[r²SCAN] interstitial C at the asymmetric 53° grain boundary (12 -10 -2 3)/(-4 -6 10 13) in hcp Ru, site ranked 90 of 123 from the most stable by a learned potential, 0.77 solute atoms per nm² (remark: not checked against measurements): segregation energy from its most stable site in bulk Ru (negative if bound) = -0.16 eV